Computed values

| compound | case | method | remark | mean radius R_1 of the first coordination shell of Cd [Å] | displacement Δr of Cd relative to the host lattice site [Å] | total moment μ_tot per dopant [Bohr magnetons] | average distance from the original host atom to its nearest neighbors before substitution [Å] |
|---|---|---|---|---|---|---|---|
| 3C-SiC (F-43m) with Cd on 6.25% of the Si sites (3.0×10²¹ cm⁻³) | periodic array of neutral dopants, at the undoped r2SCAN lattice, site symmetry -43m | r²SCAN | not checked against measurements | 2.154 | 0.00 | 2 | 1.887 |